When CuAg₄ [#12] is calculated with r²SCAN, the mean interband ε2 from 800 to 2500 nm is 5.1. We ran r²SCAN on Ni14IrSn [Amm2] and found that its volume is 11 Å³/atom. When RaCuScS₃ [#63] is calculated with r²SCAN, the hole mass (along a) is 0.44 m_e, the hole mass (along c) is 1.2 m_e and the hole mass (along b) is 3.1 m_e. When Ag2NiO2 [C2/m] is calculated with r²SCAN, the energy of formation is -0.6 eV/atom.